{"compound": "AlMe3 adsorbed on fluorinated monoclinic HfO2(001), with 7.6 bridging F per nm²", "system": "not dissociated, surface concentration 0.95E14 cm-2", "method": "r2SCAN+rVV10", "remark": "one of several forms of this termination; the surface is metastable, as it has a lower form", "shortest bond length between an C atom of the adsorbate and an Hf atom of the surface [Å]": 2.45, "shortest bond length between an Al atom of the adsorbate and an O atom of the surface [Å]": 1.85, "maximum change in Al–C bond length upon adsorption [Å]": 0.165, "maximum change in C–H bond length upon adsorption [Å]": 0.010}